When Ti2SiC MAX phase is calculated with PBEsol with the coupling to phonons, the Sommerfeld coefficient γ is 4.60 mJ/(mol K²).
We ran r2SCAN meta-GGA on Be(N3)Cl [#13] and found that its formation energy is -0.40 eV/atom.
When BiPtTe [#156] is calculated with r2SCAN+rVV10, the volume is 25.8 Å³/atom.
We ran Boltzmann equation in r2SCAN on K2TaSbO6 [#225] (temperature: 300, grain: 20) and found that its mean lattice thermal conductivity at 300 K by the Boltzmann equation in r2SCAN is 18.24 W/(m K), its lattice thermal conductivity in its worst direction at 300 K by the Boltzmann equation in r2SCAN is 18.24 W/(m K), its ratio of the best direction's lattice thermal conductivity to the worst's at 300 K by the Boltzmann equation in r2SCAN is 1.00, its mean width of the phonons, as a share of their frequency, at 300 K by the Boltzmann equation in r2SCAN is 1.0 %, its share of the lattice thermal conductivity that is tunnelling between modes at 300 K by the Boltzmann equation in r2SCAN is 3 % and its lattice thermal conductivity in r2SCAN at 300 K in grains of 20 nm is 7.4 W/(m K).